We ran optB86b-vdW on r²SCAN geometries on vacancy-assisted niobium migration in RuSi [Pm-3m] (Si-site substitutional–vacancy pair, vacancy also on the Si site) (remark: not checked against measurements; may not be converged with the cell's size) and found that its binding energy of the solute–vacancy pair (positive values mean binding) is 0.36 eV.
When V migration by the vacancy mechanism in IrAl [Pm-3m] (on Ir's site, paired with a vacancy of Ir) is calculated with r2SCAN (remark: not checked against measurements; the ideal crystal is unstable in this method), the binding energy of the solute–vacancy pair (positive values mean binding) is 0.03 eV.
When Sn migration by the vacancy mechanism in NbB2 [P6/mmm] (on Nb's site, paired with a vacancy of Nb) is calculated with RPBE on r²SCAN geometries (remark: not checked against measurements), the binding energy of the solute–vacancy pair (positive values mean binding) is 0.39 eV.
We ran r2SCAN on Mn migration by the vacancy mechanism in NbC [Fm-3m] (on Nb's site, paired with a vacancy of Nb) (remark: not checked against measurements) and found that its binding energy of the solute–vacancy pair (positive values mean binding) is 0.10 eV.
We ran RPBE on r²SCAN geometries on vacancy-assisted vanadium migration in OsAl [Pm-3m] (from substitutional V on the Os sublattice plus an Os vacancy, the most stable pair having V on an Al site) (remark: not checked against measurements; the host rearranges differently round the pair and the lone vacancy) and found that its binding energy of the solute–vacancy pair (positive values mean binding) is 0.58 eV.
When vacancy-assisted gallium migration in Ti2AlC [P63/mmc] (Al-site substitutional–vacancy pair, vacancy also on the Al site) is calculated with optB86b-vdW on r²SCAN geometries (remark: not checked against measurements), the binding energy of the solute–vacancy pair (positive values mean binding) is 0.06 eV.
When vacancy-assisted osmium migration in Al3Sc [Pm-3m] (Al-site substitutional–vacancy pair, vacancy also on the Al site) is calculated with r2SCAN (remark: not checked against measurements), the binding energy of the solute–vacancy pair (positive values mean binding) is 0.04 eV.
We ran RPBE on r²SCAN geometries on vacancy-assisted lanthanum migration in TaN [P-62m] (Ta-site substitutional–vacancy pair, vacancy also on the Ta site) (remark: not checked against measurements; may not be converged with the cell's size; a structure wasn't relaxed in its final electronic state) and found that its binding energy of the solute–vacancy pair (positive values mean binding) is 0.35 eV.
When vacancy-assisted osmium migration in Ni2Al3 [P-3m1] (Ni-site substitutional–vacancy pair, vacancy also on the Ni site) is calculated with PBEsol on r²SCAN geometries (remark: not checked against measurements), the binding energy of the solute–vacancy pair (positive values mean binding) is 0.11 eV.
When vacancy-assisted chromium migration in HfC [Fm-3m] (Hf-site substitutional–vacancy pair, vacancy also on the Hf site) is calculated with r2SCAN (remark: not checked against measurements), the binding energy of the solute–vacancy pair (positive values mean binding) is 1.11 eV.
When vacancy-assisted titanium migration in HfB2 [P6/mmm] (Hf-site substitutional–vacancy pair, vacancy also on the Hf site) is calculated with PBEsol on r²SCAN geometries (remark: not checked against measurements; may not be converged with the cell's size), the binding energy of the solute–vacancy pair (positive values mean binding) is 0.00 eV.
When Pt migration by the vacancy mechanism in Ta2C [P-3m1] (on Ta's site, paired with a vacancy of Ta) is calculated with RPBE on r²SCAN geometries (remark: not checked against measurements; the host rearranges differently round the pair and the lone vacancy), the binding energy of the solute–vacancy pair (positive values mean binding) is 1.01 eV.
We ran RPBE on r²SCAN geometries on vacancy-assisted vanadium migration in TiSi2 [Cmcm] (substituting for Ti, with an Ti vacancy partner, cell setting a < c < b) (remark: not checked against measurements) and found that its binding energy of the solute–vacancy pair (positive values mean binding) is 0.12 eV.
When vacancy-assisted platinum migration in Mo2C [Pbcn] (substituting for Mo, with an Mo vacancy partner, cell setting a < c < b) is calculated with r2SCAN (remark: not checked against measurements), the binding energy of the solute–vacancy pair (positive values mean binding) is 0.50 eV.
When vacancy-assisted silver migration in MoP [P-6m2] (Mo-site substitutional–vacancy pair, vacancy also on the Mo site) is calculated with PBEsol on r²SCAN geometries (remark: not checked against measurements; a structure wasn't relaxed in its final electronic state), the binding energy of the solute–vacancy pair (positive values mean binding) is 0.24 eV.
When vacancy-assisted calcium migration in NiSi [Pnma] (at a Si lattice site with a paired Si vacancy, cell axes ordered b < a < c) is calculated with optB86b-vdW on r²SCAN geometries (remark: not checked against measurements; the host rearranges differently round the pair and the lone vacancy), the binding energy of the solute–vacancy pair (positive values mean binding) is 0.61 eV.
We ran optB86b-vdW on r²SCAN geometries on vacancy-assisted antimony migration in Ti3SiC2 [P63/mmc] (Si-site substitutional–vacancy pair, vacancy also on the Si site) (remark: not checked against measurements) and found that its binding energy of the solute–vacancy pair (positive values mean binding) is 0.11 eV.
We ran RPBE on r²SCAN geometries on vacancy-assisted molybdenum migration in AuAl2 [Fm-3m] (Al-site substitutional–vacancy pair, vacancy also on the Al site) (remark: not checked against measurements; may not be converged with the cell's size; a moment differs between the k-meshes) and found that its binding energy of the solute–vacancy pair (positive values mean binding) is 1.38 eV.
When Sc migration by the vacancy mechanism in Ni2Si [Pnma] (on Ni's site, paired with a vacancy of Ni, axes b < a < c) is calculated with optB86b-vdW on r²SCAN geometries (remark: not checked against measurements), the binding energy of the solute–vacancy pair (positive values mean binding) is 0.36 eV.
We ran r2SCAN on Pd migration by the vacancy mechanism in HfN [Fm-3m] (on Hf's site, paired with a vacancy of Hf) (remark: not checked against measurements) and found that its binding energy of the solute–vacancy pair (positive values mean binding) is 0.08 eV.
We ran PBEsol on r²SCAN geometries on vacancy-assisted gallium migration in RuAl [Pm-3m] (Al-site substitutional–vacancy pair, vacancy also on the Al site) (remark: not checked against measurements; a structure wasn't relaxed in its final electronic state; the vacancy wasn't relaxed in its final electronic state; in the lowest pair an atom of Ru has filled the Al vacancy and left its own site empty) and found that its binding energy of the solute–vacancy pair (positive values mean binding) is 0.13 eV.
We ran optB86b-vdW on r²SCAN geometries on vacancy-assisted gallium migration in Nb2N [P-31m] (Nb-site substitutional–vacancy pair, vacancy also on the Nb site) (remark: not checked against measurements) and found that its binding energy of the solute–vacancy pair (positive values mean binding) is 0.43 eV.
We ran r2SCAN on Rh migration by the vacancy mechanism in IrSi [Pnma] (starting from Rh on Si's site and a vacancy of Si, whose lowest pair has Rh moved to Ir's site, axes b < a < c) (remark: not checked against measurements; the host rearranges differently round the pair and the lone vacancy) and found that its binding energy of the solute–vacancy pair (positive values mean binding) is 0.53 eV.
When Mo migration by the vacancy mechanism in TiAl3 [I4/mmm] (starting from Mo on Al's site and a vacancy of Al, whose lowest pair has Mo moved to Ti's site) is calculated with PBEsol on r²SCAN geometries (remark: not checked against measurements; a lower, disordered structure isn't counted; the host rearranges differently round the pair and the lone vacancy), the binding energy of the solute–vacancy pair (positive values mean binding) is 0.79 eV.